intermetallic PtAl [P2₁3, No. 198], unsupported nanowire of diameter 1.58 nm with its axis along [100], made, 66 atoms per repeat, as Al33Pt33; r2SCAN (remark: not checked against measurements); E − E_bulk per atom at 0 K 0.423 eV/atom; effective surface energy γ_eff at 0 K (excess energy per nominal area) 1.85 J m⁻²
Cu [Fm-3m], interstitial B at the 1/2⟨110⟩ edge dislocation, Burgers vector 1/2⟨110⟩, line along ⟨112⟩, glide plane (111), one defect per 8.7 Å of line; PBEsol; dNN(B) at the dislocation core 1.93 Å; Löwdin atomic charge of B at the dislocation core -1.50 e; lowest-energy site to core center distance 4.1 Å; excess Voronoi volume of its most stable site in the clean dislocation core 2.9 %